DFT results

Q: What does hybrid DFT (HSE06) give for Vac_H⁰ in LiH3N3C3O3Cl [R3m, #160] (periodic cell with 28 atoms)?
A: The computed widest gap near the Fermi level is 2.946 eV, the computed gap between filled and empty levels is 2.555 eV, the net spin moment of the cell is 1 μB and the largest spin moment on one atom is 0.457 μB.

Q: What does DFT (r2SCAN) give for CuGdOSe [P4/nmm, #129]?
A: The magnetic moment is 1.75 μB per atom.